First-principles data

[PBEsol+D3] RbKC2 [P-1] (remark: doubtful: it includes the strain energy of another functional's geometry): ΔE vs. Pmmn order = 27.55 meV per atom